First-principles data

crystal  symmetry  case  method  remark  nearest-neighbour Ge–S distance, charge state +4 [Å]  Ge displacement from the ideal lattice site, charge state +4 [Å]  nearest-neighbour Ge–Zn distance, charge state +1 [Å]  Ge displacement from the ideal lattice site, charge state +1 [Å]  nearest-neighbour Ge–Zn distance, charge state 0 [Å]  Ge displacement from the ideal lattice site, charge state 0 [Å]
zinc-blende ZnS  F-43m  Ge on S's site  HSE06 hybrid DFT  this charge state isn't settled  2.41  1.86  2.59  0.02  2.37  0.08